compound & symmetry & case & experiment & method & result \\
\hline
Ba3MnN3 & P63/m, no. 176 & - & - & r2SCAN & largest site-resolved magnetic moment 0.96 Bohr magnetons; net magnetization 0.00 T; abs((N_↑ − N_↓)/(N_↑ + N_↓)) at E_F 0.0 %; magnetic energy difference ΔE = E_other − E_FM (lowest-energy other order) -9 meV per magnetic atom \\
CsSi2BO6 & Pm, no. 6 & - & - & r2SCAN & calculated E_g 5.29 eV \\
TlCrF3 & I4/mcm, no. 140 & - & - & r2SCAN & largest site-resolved magnetic moment 3.06 Bohr magnetons; net magnetization 0.00 T; magnetic energy difference ΔE = E_other − E_FM (lowest-energy other order) -7 meV per magnetic atom \\
Bi2ONF & Pnma, no. 62 & - & - & r²SCAN+D4 & formation energy from the elements -0.97 eV per atom \\
Hf3Sb & Pm-3n & - & Hf3Sb (Fe3P type, I-4): density 12.37 g/cm³ (X-ray density, X-ray powder diffraction) & PBE & ρ 12.56 g/cc; decomposition energy (negative if stable) 128 meV atom⁻¹; cohesive energy E_c 5.72 eV per atom; DOS at the Fermi level 1.19 per eV per atom \\
Nb3N5 & C2/m & - & - & r2SCAN & net spin moment 0.00 μ_B/atom \\
MoO2(SeO3) & Cc, no. 9 & - & - & r²SCAN+U & net spin moment 0.00 μ_B/atom \\
Gd2Pd2Cd & P4/mbm, no. 127 & - & - & r2SCAN & V/N 22.4 A^3/atom \\
BaAs3 & C2/m & - & - & r²SCAN+rVV10 & bulk modulus 43 GPa \\
Li4CrSe2Br3 & P-3m1 & - & - & r²SCAN+rVV10 & V/N 19.1 A^3/atom \\
PbHgF4 & I41/amd & - & - & r²SCAN+rVV10 & bulk modulus 94 GPa \\
ScPt2Al & Fm-3m, no. 225 & compare: mixture & - & PBE & PBE-optimized volume 16.34 A^3/atom; formation energy ΔE_f at the Perdew–Burke–Ernzerhof level -1.108 eV per atom \\